Calculations on orthorhombic barium disilicide (+1.6% (010) biaxial strain, out-of-plane dimension fixed) with MACE-MPA-0 (machine-learned potential) yield an E_strain of 3.592 meV/atom and an average in-plane normal stress (+ tensile, − compressive) of 1.177 GPa.

With PBEsol+D3, we obtain for rock-salt strontium oxide (biaxial ε∥ = +2.4%, (110) plane) an E_strain of 11.70 meV/atom and an average in-plane normal stress (+ tensile, − compressive) of 4.530 GPa.

With DFT-r2SCAN, we obtain for Na2TlInBr4 (sodium thallium indium bromide) (space group P2/m) ([100] axis strained uniaxially by +1.5%) an E_strain of 0.355 meV/atom and a σ_uniaxial (tensile > 0) of 0.243 GPa.

Calculations on CdHgSTe (space group Pmm2) (biaxial ε∥ = +1.6%, (001) plane) with DFT-PBEsol yield an E_strain of 1.920 meV/atom and an average in-plane normal stress (+ tensile, − compressive) of 0.649 GPa.